First-principles data

Crystal, Space group, System, Theory, Surface energy [J/m²]
GaSb15Br48(1 0 -1) surface, Cm, -, r2SCAN+rVV10, 0.16
Heusler Ni2VGa(1 1 0) surface, -, no spin, DFT (r2SCAN), 1.99
Ca2GaSbO6(0001) surface, R-3, -, DFT (r2SCAN), 1.43
Hg3ZnSe4, I-42m, (001) surface, DFT (r2SCAN), 0.18